According to BEEF-vdW on rescaled rev-vdW-DF2 geometries, the CoSi2(110) slab with one Mo atom substituted at the Co site 1.9 Å below its Co/Si-terminated surface (Mo relaxes off the site) (remark: the same calculation in rev-vdW-DF2 missed its lab check on pure metals; metastable, as the impurity lies lower away from the site; reference state: metastable, as the impurity lies lower away from the site) has an energy of segregation from the corresponding site 3.8 Å deep to this site (negative if favorable) of -0.28 eV.
At the RPBE on r2SCAN geometries level, (0001) intrinsic stacking fault of type I2 with an H interstitial in hafnium (space group P6_3/mmc, #194) (remark: not checked against measurements) shows an E_seg at the most favorable fault site, negative for attraction to the fault of -0.307 eV.
According to r2SCAN meta-GGA, Y on Pt's site at the top of the slip by 1/6[11-2] on (111) in Pt (space group Fm-3m) (remark: not checked against measurements) has a segregation energy at the site closest to the fault plane (negative = bound) of -0.277 eV and a change in fault energy per 1% of sites, estimated for a dilute random solid solution of -18.8 mJ/m².
At the PBEsol on rescaled r2SCAN geometries (VASP) level, S solute atom at an Al lattice site, coherent TB on (111), in aluminum (space group Fm-3m, #225) (remark: not checked against measurements; a lower structure may be missing) shows a segregation energy at the site closest to the fault plane (negative = bound) of -0.165 eV.